First-principles data

## Mo2CrCN2 (space group #187), Se_{N}, substituted fraction x = 1/8
optB88-vdW results
remark: doubtful
density of states within about 0.4 eV of the Fermi energy: 0.500 states/eV per atom
spin polarization near EF: 8.55 %
total magnetic moment per cell: 0.825 Bohr magnetons
largest atomic spin magnetic moment: 2.584 Bohr magnetons

## V2SiN2S2 (space group #187), (11-20) surface, 6.0 Å thin film
HSE06 hybrid DFT results
remark: doubtful
calculated direct band gap: 0.672 eV

## WFeIr6 (space group P4/mmm), Pt substituting for Ir (site 2 of 2), 1 in 24
HSE06 hybrid DFT results
density of states within about 0.4 eV of the Fermi energy: 0.388 states/eV per atom
total magnetic moment per cell: 0.000 Bohr magnetons
largest atomic spin magnetic moment: 3.747 Bohr magnetons

## SnGeTe3 (space group #162), neutral Te_{Sn}, 30-atom supercell
HSE06 hybrid DFT results
density of states within about 0.4 eV of the Fermi energy: 0.229 states/eV per atom

## ZrTaSi (space group I4/mmm)
PET-OMat-S (machine-learned potential) results
bulk modulus: 151 GPa

## CuNpPO (space group #129), (100) surface, 3.7 Å thin film
HSE06 hybrid DFT results
calculated energy gap: 0.0 eV

## Bi3Hf2Cu (space group #115)
DFT (PBEsol) results
density of states within about 0.4 eV of the Fermi energy: 0.580 states/eV per atom

## FeNiB2 (space group P21/m), (010) surface, 6.0 Å film
r2SCAN meta-GGA results
remark: doubtful: it includes the strain energy of another functional's geometry
surface formation energy: 2.8 J m⁻²